Computed values

- wz-GaN:Ca,Ge with 8.33% Ca and 8.33% Ge as percentages of all cation sites, stress-free, one quasi-random Ga40Ca4Ge4N48 cell, single domain: r2SCAN+rVV10 (remark: not checked against measurements) elastic constant C11 316 GPa, elastic constant C12 127 GPa, elastic constant C13 103 GPa, elastic constant C33 336 GPa, elastic constant C44 82 GPa
- polar orthorhombic (Pca21) ZrO2 with Y on 6.25% of the cation sites and F on 3.12% of the anion sites, stress-free, one quasi-random Zr30Y2O62F2 cell, single domain, axis 1 the long one and 3 along the polarization as counted from fluorite: DFT-LDA (remark: not checked against measurements) elastic constant C11 388 GPa, elastic constant C22 383 GPa, elastic constant C33 367 GPa, elastic constant C23 133 GPa, elastic constant C13 127 GPa, elastic constant C12 162 GPa
- layered Y-doped Pca2₁ ZrO2, Y on 12.5% of cation sites filling adjacent cation planes ⊥ b in turn, with compensating vacancies on 3.12% of O sites, stress-free, Zr28Y4O62 cell, single domain, axis 1 the long one and 3 along the polarization as counted from fluorite: DFT (PBEsol) (remark: not checked against measurements; the polar phase is strongly distorted) elastic constant C11 325 GPa, elastic constant C22 378 GPa, elastic constant C33 374 GPa, elastic constant C23 129 GPa, elastic constant C13 104 GPa, elastic constant C12 123 GPa
- w-Al0.75Sc0.25N:Y with Y at 12.5% of cation sites, stress-free, one quasi-random Al30Sc12Y6N48 cell, single domain: HSE06 hybrid DFT (remark: not checked against measurements) elastic constant C11 280 GPa, elastic constant C12 146 GPa, elastic constant C13 128 GPa, elastic constant C33 202 GPa, elastic constant C44 98 GPa
- w-Al0.83Sc0.17N:In with In at 4.17% of cation sites, stress-free, one quasi-random Al38Sc8In2N48 cell, single domain: DFT-LDA (remark: not checked against measurements) elastic constant C11 335 GPa, elastic constant C12 148 GPa, elastic constant C13 129 GPa, elastic constant C33 276 GPa, elastic constant C44 100 GPa
- Pca2₁ ZrO2 with 6.25% Ti on the cation sites, (111) film at +1% biaxial strain, one quasi-random Zr30Ti2O64 cell, single domain, axis 1 the long one and 3 along the polarization as counted from fluorite: DFT-LDA (remark: not checked against measurements) elastic constant C11 324 GPa, elastic constant C22 369 GPa, elastic constant C33 360 GPa, elastic constant C23 113 GPa, elastic constant C13 89 GPa, elastic constant C12 119 GPa
- wz-GaN:Zn,Nb with 16.7% Zn and 8.33% Nb as percentages of all cation sites, stress-free, one quasi-random Ga36Zn8Nb4N48 cell, single domain: r2SCAN+rVV10 (remark: not checked against measurements) elastic constant C11 318 GPa, elastic constant C12 135 GPa, elastic constant C13 105 GPa, elastic constant C33 340 GPa, elastic constant C44 81 GPa
- w-Al0.75Sc0.25N:La with La at 8.33% of cation sites, stress-free, one quasi-random Al32Sc12La4N48 cell, single domain: DFT-LDA (remark: not checked against measurements) elastic constant C11 266 GPa, elastic constant C12 146 GPa, elastic constant C13 124 GPa, elastic constant C33 221 GPa, elastic constant C44 80 GPa
- Pca2₁ HfO2 with 6.25% B on cation sites, compensated by vacancies on 1.56% of O sites, stress-free, one quasi-random Hf30B2O63 cell, single domain, axis 1 the long one and 3 along the polarization as counted from fluorite: r2SCAN+rVV10 (remark: not checked against measurements) elastic constant C11 356 GPa, elastic constant C22 376 GPa, elastic constant C33 384 GPa, elastic constant C23 125 GPa, elastic constant C13 116 GPa, elastic constant C12 137 GPa
- wz-AlN:Zn,Si with 16.7% Zn and 16.7% Si as percentages of all cation sites, (0001) film at -1% biaxial strain, one quasi-random Al32Zn8Si8N48 cell, single domain: r2SCAN meta-GGA (remark: not checked against measurements) elastic constant C11 403 GPa, elastic constant C12 149 GPa, elastic constant C13 107 GPa, elastic constant C33 412 GPa, elastic constant C44 108 GPa
- wurtzite GaN with Sc on 33.3% of the cation sites, with the dopants filling whole columns along c, stress-free, Ga32Sc16N48 cell, single domain: HSE06 hybrid DFT (remark: not checked against measurements) elastic constant C11 294 GPa, elastic constant C12 138 GPa, elastic constant C13 120 GPa, elastic constant C33 256 GPa, elastic constant C44 81 GPa
- polar orthorhombic (Pca21) Hf0.5Zr0.5O2 with Gd on 6.25% of the cation sites and compensating vacancies on 1.56% of the O sites, (001) film at +2% biaxial strain, one quasi-random Hf15Zr15Gd2O63 cell, single domain, axis 1 the long one and 3 along the polarization as counted from fluorite: DFT-LDA (remark: not checked against measurements) elastic constant C11 307 GPa, elastic constant C22 363 GPa, elastic constant C33 338 GPa, elastic constant C23 114 GPa, elastic constant C13 99 GPa, elastic constant C12 107 GPa
- polar o-phase (Pca21) Hf0.75Zr0.25O2 containing uncompensated O vacancies at a site concentration of 3.12%, stress-free, one quasi-random Hf24Zr8O62 cell, single domain, axis 1 the long one and 3 along the polarization as counted from fluorite: DFT-LDA (remark: not checked against measurements) elastic constant C11 410 GPa, elastic constant C22 395 GPa, elastic constant C33 356 GPa, elastic constant C23 131 GPa, elastic constant C13 130 GPa, elastic constant C12 171 GPa
- Pca2₁ Hf0.5Zr0.5O2 with 6.25% Er on cation sites, compensated by vacancies on 1.56% of O sites, (111) film at 0% biaxial strain, one quasi-random Hf15Zr15Er2O63 cell, single domain, axis 1 the long one and 3 along the polarization as counted from fluorite: DFT (PBEsol) (remark: not checked against measurements) elastic constant C11 362 GPa, elastic constant C22 373 GPa, elastic constant C33 370 GPa, elastic constant C23 127 GPa, elastic constant C13 116 GPa, elastic constant C12 147 GPa
- polar orthorhombic (Pca21) Hf0.75Zr0.25O2 with Sc on 6.25% of the cation sites and compensating vacancies on 1.56% of the O sites, stress-free, one quasi-random Hf23Zr7Sc2O63 cell, single domain, axis 1 the long one and 3 along the polarization as counted from fluorite: r2SCAN meta-GGA (remark: not checked against measurements) elastic constant C11 369 GPa, elastic constant C22 398 GPa, elastic constant C33 400 GPa, elastic constant C23 130 GPa, elastic constant C13 110 GPa, elastic constant C12 143 GPa
- w-Al0.67Sc0.33N:Lu with Lu at 2.08% of cation sites, stress-free, one quasi-random Al31Sc16LuN48 cell, single domain: DFT (PBEsol) (remark: not checked against measurements) elastic constant C11 291 GPa, elastic constant C12 148 GPa, elastic constant C13 133 GPa, elastic constant C33 179 GPa, elastic constant C44 97 GPa